Simulation summary

## Ga3AsSb2 (P3m1), at 8 GPa
r²SCAN results
cell length a: 4.081 Å
c-axis length: 10.01 Å
crystal density: 6.067 g/cc
average nearest-neighbor distance: 2.466 Å
smallest first-neighbour distance of arsenic: 2.380 Å
d_max from As to its first coordination shell: 2.456 Å

## calcium palladium hydride Ca2PdH4 (I4/mmm)
WC results
lowest zone-center optical phonon frequency (negative if imaginary): 125.4 cm^-1

## PtNi3 intermetallic (R-3m)
HSE06 results
remark: doubtful
volume per atom: 12.6 Å³/atom

## H2Pb2SOI2 (Cm)
r2SCAN+rVV10 results
remark: doubtful: the cell and its end members may not have kept one structure
mixing energy relative to HPbOI and HPbSI in the C2/m structure: 51.56 meV per atom

## indium gallium aluminum phosphide In2GaAl3P6 (P-4m2)
HSE06 results
calculated Eg (direct): 2.379 eV

## AgBPbO4 (I-4), using the AgBGeO4 cell parameters
GGA-PBEsol results
DOS within ~0.2 eV of EF: 0.254 states/eV per atom

## ordered Ba0.25Sr0.75O (Pm-3m), (001) plane strained biaxially by -2%
LDA+SOC results
lowest zone-center optical phonon frequency (negative if imaginary): -86.94 cm^-1

## chromium iron iodide CrFe2I6 (C2/m)
rVV10 results
net magnetic moment μ: 1.15 μ_B/atom